The (101) surface of FeSn4 (P4/mcc) (8.5 Å film) was studied in PBEsol+DMFT, where its largest lasting moment of a d shell in the paramagnet equals 1.117 μB, its largest instantaneous moment of a d shell equals 2.004 μB and its mass enhancement of the quasiparticles equals 2.036.
Within HISS, a (010) film of YAlO3 (about 11 Å thick (on the ordered crystal's own axes), with S for the outermost O) is found to have an ionization potential of 7.46 eV.
BaBiLiSSe2 (Cmcm) was studied in r²SCAN, where its energy of formation equals -1.40 eV per atom.
Within r²SCAN, Hf₂CrN₃ (Immm, #71) is found to have a volume of 10.9 Å³ per atom.
Within PBEsol, Zr-site Y (YZr) in ZrIr₂In (P4/mmm, #123) (1 out of 8) is found to have a substitution energy of -0.08 eV.
The (010) surface plane of SrMgSn (Pnma, #62) (film thickness 9.7 Å) was studied in r2SCAN+rVV10, where its electron affinity equals 2.97 eV.
Within r²SCAN, WRhPtNi (I-4m2) is found to have a density of states within about 0.4 eV of the Fermi level of 0.687 states/eV per atom.
C substituting for N (site 1 of 3) in N5S5Cl (C2/c) (1 in 20) was studied in rVV10, where its net spin moment of the cell equals 1 μB and its largest spin moment on one atom equals 0.164 μB.
Si-site Mg (MgSi) in Co₂AlSi₂ (P3̄m1, #164) (x_Mg = 8.33%) was studied in N12, where its density of states within about 0.4 eV of the Fermi level equals 0.438 states/eV per atom.
Within LDA, Y₂Sc₂GeBiTe₂ (P2/m, #10) (remark: doubtful: it includes the strain energy of another functional's geometry) is found to have an energy of formation of -1.09 eV per atom.
In the lab, undoped NiPSe3 (C2/m) shows an optical gap of 1.2 eV. P-site Ge (GeP) in NiPSe₃ (nickel phosphorus triselenide) (C2/m, #12) (1 out of 6) was studied in HSE06 (remark: not the ground state), where its calculated widest gap near the Fermi level equals 1.262 eV, its calculated gap between filled and empty levels equals 0.000 eV, its net spin moment of the cell equals 11 μB and its largest spin moment on one atom equals 1.429 μB.
The (100) surface plane of Ba₂NiB₂O₆ (C2/m, #12) (film thickness 12.3 Å) was studied in PBEsol, where its electron affinity equals 2.89 eV.
A neutral vacancy on the Zr sublattice (VZr) in MgZrAuAg (F4̄3m, #216) (32-atom host supercell, chemical potentials taken from the elemental phases) was studied in HSE06 (remark: doubtful: it includes the strain energy of another functional's geometry), where its defect formation energy equals 1.62 eV.
Within r²SCAN, neutral interstitial H (Hᵢ) in TiTaW₂ (P4mm, #99) (32-atom host supercell, chemical potentials taken from the elemental phases) is found to have a defect formation energy of -0.66 eV.
The (101̄1) surface plane of Ag₂Cu₂In (R3̄m, #166) (film thickness 5.0 Å) was studied in r²SCAN, where its surface energy equals 0.71 J/m².
Within BEEF-vdW, ZrCo₂Ni₄ (I4/mmm, #139) is found to have a net moment of 0.54 μB per atom.